Simulation summary

crystal & system & theory & remark & rigid separation energy of neutral HfCl$_{4}$ from the surface (no atoms relaxed) [eV] \\
\hline
rearranged form of bare monoclinic HfO2(001), then modified (O replaced by 2 Cl: 5.7 per nm²) & recoil ejection of HfCl4 from the surface, kick along the outward normal to the group HfCl4 as a whole with ligands that it shared with its neighbours, which has 2 Hf-O and 3 Cl-Hf bonds to the surface and whose Hf lies 2.26 Å below the highest atom, 1.06 nm² cell at 0 K & PBEsol on r2SCAN geometries & not checked against measurements & 8.26 \\